## MgLuNi2P2 (P-3m1), on the lattice of MgLaNi2P2
PBEsol+DMFT results
largest lasting moment of a d shell in the paramagnet: 0.078 μB
largest instantaneous moment of a d shell: 0.951 μB
mass enhancement of the quasiparticles: 1.276

## VPd (Pmma), +1.5% uniaxial strain along [100]
PBEsol+DMFT results
largest lasting moment of a d shell in the paramagnet: 0.837 μB
largest instantaneous moment of a d shell: 2.135 μB
mass enhancement of the quasiparticles: 1.778

## Cs₂MoF₅ (P4/mmm), -1.5% biaxial strain in the (001) plane
PBEsol+DMFT results
remark: not the ground state
largest lasting moment of a d shell in the paramagnet: 2.852 μB
largest instantaneous moment of a d shell: 2.949 μB

## Y2Fe2Ga (Immm), on the lattice of Y2Ru2Ga
PBEsol+DMFT results
largest lasting moment of a d shell in the paramagnet: 1.325 μB
largest instantaneous moment of a d shell: 2.161 μB
mass enhancement of the quasiparticles: 2.649

## Y₃MoO₆ (R-3)
PBEsol+DMFT results
largest lasting moment of a d shell in the paramagnet: 2.774 μB
largest instantaneous moment of a d shell: 2.940 μB

## Ni3Sn-type Ni₃In, -0.8% uniaxial strain along [1-100]
PBEsol+DMFT results
largest lasting moment of a d shell in the paramagnet: 0.186 μB
largest instantaneous moment of a d shell: 1.003 μB
mass enhancement of the quasiparticles: 1.856

## TiCu₂ (Cmcm)
PBEsol+DMFT results
largest lasting moment of a d shell in the paramagnet: 0.318 μB
largest instantaneous moment of a d shell: 1.694 μB
mass enhancement of the quasiparticles: 1.371

## HfCo₂Ag (P4/mmm)
PBEsol+DMFT results
largest lasting moment of a d shell in the paramagnet: 0.400 μB
largest instantaneous moment of a d shell: 1.440 μB
mass enhancement of the quasiparticles: 1.769

## Hf₄CoMg (P4/mmm)
PBEsol+DMFT results
largest lasting moment of a d shell in the paramagnet: 0.478 μB
largest instantaneous moment of a d shell: 1.502 μB
mass enhancement of the quasiparticles: 1.429

## MgMnNi₄Au₂N₂ (I4/mmm), -3% biaxial strain in the (100) plane
PBEsol+DMFT results
remark: not the ground state
largest lasting moment of a d shell in the paramagnet: 3.351 μB
largest instantaneous moment of a d shell: 3.543 μB

## L21 VMn₂Si, at 7.5 GPa
PBEsol+DMFT results
largest lasting moment of a d shell in the paramagnet: 0.320 μB
largest instantaneous moment of a d shell: 1.864 μB
mass enhancement of the quasiparticles: 1.415

## ZrNi₂Ge (P6₃/mmc)
PBEsol+DMFT results
largest lasting moment of a d shell in the paramagnet: 0.080 μB
largest instantaneous moment of a d shell: 1.015 μB
mass enhancement of the quasiparticles: 1.213

## Hf₂ZrVN₄ (P3m1)
PBEsol+DMFT results
largest lasting moment of a d shell in the paramagnet: 0.550 μB
largest instantaneous moment of a d shell: 1.804 μB
mass enhancement of the quasiparticles: 1.301

## Hf₃MoN₄ (I4/mmm)
PBEsol+DMFT results
largest lasting moment of a d shell in the paramagnet: 0.351 μB
largest instantaneous moment of a d shell: 1.635 μB
mass enhancement of the quasiparticles: 1.209

## ScCoPdIn (F-43m)
PBEsol+DMFT results
largest lasting moment of a d shell in the paramagnet: 0.895 μB
largest instantaneous moment of a d shell: 1.591 μB
mass enhancement of the quasiparticles: 2.548

## VTe2 (P-3m1), +1.2% shear strain between [1-100] and [0001]
PBEsol+DMFT results
largest lasting moment of a d shell in the paramagnet: 1.215 μB
largest instantaneous moment of a d shell: 2.202 μB
mass enhancement of the quasiparticles: 2.193

## HfTaNbC₃ (P3m1)
PBEsol+DMFT results
largest lasting moment of a d shell in the paramagnet: 0.051 μB
largest instantaneous moment of a d shell: 1.655 μB
mass enhancement of the quasiparticles: 1.023

## CrIr₂Zn (Cmmm)
PBEsol+DMFT results
largest lasting moment of a d shell in the paramagnet: 0.436 μB
largest instantaneous moment of a d shell: 2.054 μB
mass enhancement of the quasiparticles: 1.253

## Ge₂NiCl₆ (P-3)
PBEsol+DMFT results
largest lasting moment of a d shell in the paramagnet: 1.887 μB
largest instantaneous moment of a d shell: 1.917 μB

## Ti2SbS (R3m)
PBEsol+DMFT results
largest lasting moment of a d shell in the paramagnet: 0.160 μB
largest instantaneous moment of a d shell: 1.659 μB
mass enhancement of the quasiparticles: 1.207

## MgPt₂Ni (C2/m)
PBEsol+DMFT results
largest lasting moment of a d shell in the paramagnet: 0.332 μB
largest instantaneous moment of a d shell: 1.053 μB
mass enhancement of the quasiparticles: 1.688

## Mg₃MoP₄ (Pmn2₁), -0.5% uniaxial strain along [100]
PBEsol+DMFT results
largest lasting moment of a d shell in the paramagnet: 0.053 μB
largest instantaneous moment of a d shell: 1.747 μB

## Hf2TiS6 (P-3m1), +2% biaxial strain in the (0001) plane
PBEsol+DMFT results
largest lasting moment of a d shell in the paramagnet: 0.019 μB
largest instantaneous moment of a d shell: 1.411 μB

## HfZrMo₂ (P4/mmm)
PBEsol+DMFT results
largest lasting moment of a d shell in the paramagnet: 0.277 μB
largest instantaneous moment of a d shell: 1.809 μB
mass enhancement of the quasiparticles: 1.146

## rhombohedral LaFeO₃, -3% uniaxial strain along [0001], other dimensions held
PBEsol+DMFT results
largest lasting moment of a d shell in the paramagnet: 4.613 μB
largest instantaneous moment of a d shell: 4.648 μB

## FeMoAl (P-3m1)
PBEsol+DMFT results
remark: not the ground state
largest lasting moment of a d shell in the paramagnet: 1.570 μB
largest instantaneous moment of a d shell: 2.179 μB

## PdNi₂Ga (P4/mmm)
PBEsol+DMFT results
largest lasting moment of a d shell in the paramagnet: 0.265 μB
largest instantaneous moment of a d shell: 1.020 μB
mass enhancement of the quasiparticles: 1.984

## CaInFeF6 (P312)
PBEsol+DMFT results
largest lasting moment of a d shell in the paramagnet: 4.840 μB
largest instantaneous moment of a d shell: 4.856 μB

## Ti₂Pt₂S₃Se₅ (Pm)
PBEsol+DMFT results
largest lasting moment of a d shell in the paramagnet: 0.075 μB
largest instantaneous moment of a d shell: 1.456 μB
mass enhancement of the quasiparticles: 1.079

## Ni₂Sn₃ (P-3m1)
PBEsol+DMFT results
largest lasting moment of a d shell in the paramagnet: 0.060 μB
largest instantaneous moment of a d shell: 0.947 μB
mass enhancement of the quasiparticles: 1.173

## DyRu₂P₂ (I4/mmm)
PBEsol+DMFT results
largest lasting moment of a d shell in the paramagnet: 0.000 μB
largest instantaneous moment of a d shell: 1.438 μB
mass enhancement of the quasiparticles: 1.071

## Zr₂RuIn (P4/mmm)
PBEsol+DMFT results
largest lasting moment of a d shell in the paramagnet: 0.080 μB
largest instantaneous moment of a d shell: 1.488 μB
mass enhancement of the quasiparticles: 1.027